Simulation summary

1. an O vacancy with added F near the interface of GeO2 on Ge(001), 0.4 Å into the amorphous GeO2 from interface 1: r2SCAN (remark: one site in one model; the same calculation in HSE06 missed its lab check) ε(+1/-1) − E_VBM, Ge 0.26 eV
2. oxygen vacancy with added fluorine near the interface between Al2O3 and (001) germanium, 0.4 Å into amorphous Al2O3 from interface 1, the upper Ge(001) face against Al2O3: HISS (remark: one site in one model; a metastable level in HSE06; includes a wider rearrangement of the stack; the same calculation in HSE06 missed its lab check) ε(+1/0) − E_VBM, Ge 0.65 eV
3. O interstitial near the HfO2–Ge(001) interface, 1.1 Å into the Ge from interface 1, the upper (001) face of Ge against HfO2, bonded to 2 Ge at charge +2, bonded to 1 Ge + 1 Hf at charge -2: HSE06 (remark: one site in one model; a metastable level; includes a wider rearrangement of the stack; its rebonding leaves an atom further out short of a bond; not converged with the cell's size; its depth differs with its charge; this method missed its lab check) ε(-1/-2) − E_VBM, Ge 0.44 eV, separation of the Ge conduction-band bottom from the -1/-2 charge-state transition level, E_CBM − ε 0.23 eV, (-1/-2) charge transition level above the VBM of amorphous HfO2 2.31 eV, conduction band minimum of amorphous HfO2 minus the (-1/-2) charge transition level 3.24 eV